Zn2OSe (I-42d) / TPSSh / calculated E<sub>g</sub>^dir: 1.391 eV
cubic Ba-Pt-Zn compound BaPt<sub>4</sub>Zn (No. 216) / PET-OMat-S (machine-learned potential) (remark: without LO-TO splitting) / highest-frequency Γ mode without LO–TO splitting: 193 cm⁻¹